We ran r2SCAN+rVV10 on the (11-23) surface of hR24-tungsten triboride and found that its E_vac − EF is 4.94 eV. When hexagonal BaZnOTe (P63mc, no. 186) is calculated with DD-r2SCANH with spin-orbit coupling, the smallest vertical gap relative to the band gap Eg, both from DD-r2SCANH is 0.00 eV. We ran r2SCAN+rVV10 on trigonal ordered MgTe0.8Se0.2 (P3m1, no. 156) and found that its ρ is 3.71 g cm⁻³, its energy above the convex hull of competing phases is 19 meV atom⁻¹ and its cohesive energy of the solid is 3.28 eV per atom. We ran r2SCAN0 on triclinic Sr16RuSi7O32 (P1, no. 1) and found that its largest atomic magnetic moment is 0.94 μ_B and its magnetization is 0.03 T.